Computed values

Zr-Ni-Al compound ZrNiAl in P-62m, No. 189, (0001) face by RPA, on RPBE's structures → RPA adsorption energy of CO -2.98 eV
scandium hafnium nitride (ScHf5N6) in C2/m, No. 12, (021) face by RPA, on RPBE's structures → RPA adsorption energy of CO -2.63 eV
nickel indium sulfide (Ni3In2S2) in R-3m, No. 166, (0001) face by RPA, on RPBE's structures → RPA adsorption energy of CO -0.35 eV
211 MAX phase Ta2AlC, (0001) face by RPA, on RPBE's structures → RPA adsorption energy of CO -2.18 eV
MoAlB MAB phase in Cmcm, (010) surface, sites: 2 by the study of adsorption in the RPA (on RPBE's orbitals and r2SCAN's structures) → RPA adsorption energy of CO -1.55 eV
Pd2Sb in Cmc21, (010) surface by RPA, on RPBE's structures → RPA adsorption energy of CO -0.72 eV
Mg-Zr-Ag compound Mg2Zr2Ag in I4/mmm, No. 139, (001) face by RPA, on RPBE's structures → RPA adsorption energy of CO -1.19 eV
hafnium nitride (Hf4N) in Pmna, No. 53, (010) face, sites: 2 by RPA, on RPBE's structures → RPA adsorption energy of CO -2.76 eV
La-Ru-Zn compound La2RuZn in P2_1/m, No. 11, (010) face by RPA, on RPBE's structures → RPA adsorption energy of CO -2.33 eV
zirconium gallium antimonide (Zr10Ga3Sb3) in P-62m, No. 189, (10-10) face by RPA, on RPBE's structures → RPA adsorption energy of CO -2.05 eV
Tc-Ru compound TcRu in P-6m2, No. 187, (0001) face by RPA, on RPBE's structures → RPA adsorption energy of CO -1.37 eV
Zr2N in P42/mnm, (101) surface by RPA, on RPBE's structures → RPA adsorption energy of CO -2.10 eV
rock-salt MgS in Fm-3m, No. 225, (100) face, sites: 1 by RPA, on RPBE's structures → RPA adsorption energy of CO -0.26 eV
Zr3SiC in Cmcm, (001) surface by RPA, on RPBE's structures → RPA adsorption energy of CO -2.34 eV
yttrium nickel ruthenium silicide (YNiRuSi2) in I-4m2, No. 119, (001) face by RPA, on RPBE's structures → RPA adsorption energy of CO -1.37 eV
Hf-Zn-Al compound Hf2ZnAl3 in R-3m, No. 166, (10-11) face by RPA, on RPBE's structures → RPA adsorption energy of CO -1.98 eV
LaNi2Si in Cmcm, (010) surface, sites: 2 by RPA, on RPBE's structures → RPA adsorption energy of CO -1.29 eV
Y-Ni-Ga compound YNiGa in Pnma, No. 62, (010) face by RPA, on RPBE's structures → RPA adsorption energy of CO -1.44 eV
cubic perovskite RbPaO3, (100) face, sites: 1 by the study of adsorption in the RPA (on RPBE's orbitals and r2SCAN's structures) → RPA adsorption energy of CO -0.33 eV
chalcopyrite BeSiAs2, (110) face, sites: 1 by the study of adsorption in the RPA (on RPBE's orbitals and r2SCAN's structures) → RPA adsorption energy of CO -0.50 eV
ordered Hf0.5Ti0.5N in R-3m, No. 166, (10-14) face, sites: 1 by RPA, on RPBE's structures → RPA adsorption energy of CO -0.53 eV
Li2SrRh in Pmmn, (101) surface by RPA, on RPBE's structures → RPA adsorption energy of CO -1.94 eV
Zr2Ga in I4/mcm, (101) surface by RPA, on RPBE's structures → RPA adsorption energy of CO -2.69 eV
V2AlC MAX phase in P6_3/mmc, No. 194, (0001) face by RPA, on RPBE's structures → RPA adsorption energy of CO -2.05 eV